Calculated properties

According to HISS, a (10-11) slab of WN2 [P6_422] (11.9 Å thin film) has a calculated minimum direct band gap of 0.886 eV. According to r²SCAN, neutral Be on the As site (Be_As) (8-fold site) in RbBe4As3 [P4/mmm] (simulation box of 64 atoms) has an average outward breathing displacement of the defect's nearest neighbours of -0.220 Å and a maximum change in position of a host atom of 0.220 Å. According to optB88-vdW, a neutral Zn-on-Ta antisite in Ta2MoZn [P4/mmm] (32-atom cell, from the pure elements) (remark: doubtful: it includes the strain energy of another functional's geometry) has a defect formation energy of 0.9 eV. According to HSEsol, Nb8AsP7 [Amm2] has a N(E) within ~0.4 eV of E_F of 0.156 states/eV per atom.